Calculated properties

PBEsol on HSE06 bands predicts that conduction-band electrons in CaPdF₄ (calcium palladium fluoride) (space group I4/mcm) (remark: The power factor isn't converged with the carriers' mesh of wavevectors; At their thermal speed the carriers would travel less than 0.5 nm between collisions, so transport in bands, which the calculation assumes, doesn't hold) has a conductivity effective mass m*a (300 K) of 3.4 m_0 and a conductivity effective mass m*σ along c (T = 300 K) of 1.1 m_0.